At the r2SCAN+rVV10 level, SnTeSe (space group C2/m, no. 12) (at 300 K) shows a lattice thermal conductivity (a) of 1.6 W/(m K), a lattice thermal conductivity (b) of 4.5 W/(m K) and a lattice thermal conductivity (c) of 4.3 W/(m K).